{"formula": "Ge(OMe)4 adsorbed on hydroxylated α-Al2O3(0001), with 15.3 bridging OH per nm²", "case": "adsorbed without dissociation, 0.73/nm²", "xc": "r2SCAN+rVV10", "O-H(surf)···O hydrogen bond length (shortest, H···O) [Å]": 1.94, "maximum change in Ge–O bond length upon adsorption [Å]": 0.019, "maximum change in C–O bond length upon adsorption [Å]": 0.012}
{"formula": "Sn(NMe2)4 adsorbed on amorphous SiO2 with 4.1 OH per nm²", "case": "adsorbed without dissociation, 0.69/nm²", "xc": "r2SCAN+rVV10", "remark": "one small patch, and a learned potential made the glass; the surface is metastable, as it has a lower form; at best metastable, as a reacted form is lower in r2SCAN+rVV10", "shortest donor-H-to-acceptor distance in O-H···N hydrogen bonds from the surface [Å]": 1.43, "maximum change in Sn–N bond length upon adsorption [Å]": 0.070, "maximum change in C–N bond length upon adsorption [Å]": 0.023}
{"formula": "ZrCp(NMe2)3 adsorbed on β-Si3N4(0001) with 6.0 NH2 and 6.0 NH per nm²", "case": "adsorbed without dissociation, 0.67/nm²", "xc": "r2SCAN+rVV10", "N-H(surf)···N hydrogen bond length (shortest, H···N) [Å]": 2.31, "maximum change in Zr–C bond length upon adsorption [Å]": 0.047, "maximum change in C–N bond length upon adsorption [Å]": 0.010}
{"formula": "Ta(NtBu)(NEt2)3 adsorbed on hydroxylated monoclinic ZrO2(-111), with 4.5 bridging OH per nm²", "case": "adsorbed without dissociation, 0.56/nm²", "xc": "r2SCAN+rVV10", "shortest donor-H-to-acceptor distance in O-H···N hydrogen bonds from the surface [Å]": 2.04, "maximum change in Ta–N bond length upon adsorption [Å]": -0.026, "maximum change in C–N bond length upon adsorption [Å]": 0.010}